First-principles data

B2 InTe, pressure: 6 GPa by HSE06 hybrid DFT => density of states within about 0.2 eV of the Fermi level 0.416 states/eV per atom, mean Fermi velocity 10.39 10⁵ m/s